ordered AlSb0.25As0.75 (space group P-43m, cubic) by r2SCAN meta-GGA → CBM effective mass 0.18 m_0
ordered In0.5Ga0.5Se, ultrathin sheet, ε_biax = +0.75% in plane by GGA-PBE → CBM effective mass 0.16 m_0
trigonal kalsilite (AlKSiO4), biaxially strained by -3% in the (0001) plane, cell otherwise fixed by AM05 → CBM effective mass 0.49 m_0
barium strontium titanium oxide BaSrTi2O6 (space group P4mm, tetragonal) by revPBE → CBM effective mass 0.60 m_0